Computed values

Formula & Space group & Case & Theory & Remark & Result \\
\hline
Hf(CN$_{2}$)$_{2}$ & Pbcn & - & hybrid DFT (HSE06) & - & computed least direct gap 4.14 eV \\
Y$_{3}$Ni$_{6}$Zn$_{5}$ & Immm & u: 2.4, j: 0.93, double counting: fixed, bands: r2scan, kelvin: 600 & r²SCAN+DMFT at 600 K with U = 2.4 eV, J = 0.93 eV and a fixed double counting, paramagnetic & - & paramagnet's gap by DMFT 0.0 eV; mass enhancement by DMFT 1.02; paramagnet's largest lasting local moment along one axis by DMFT 0.04 μB; largest instantaneous local moment along one axis by DMFT 0.954 μB \\
CdCl$_{2}$(0001) surface & R$\bar{3}$m & - & r²SCAN+rVV10 & - & surface energy 0.11 J/m2 \\
K2NiF4-type Ba$_{2}$RuO$_{4}$ & - & - & DFT (r2SCAN) & the magnetic order is undecided & largest atomic moment 1.14 μB; magnetisation 0.22 T; size of the spin polarisation at Fermi level 92 %; lead of parallel spins over the best other order 2 meV per magnetic atom \\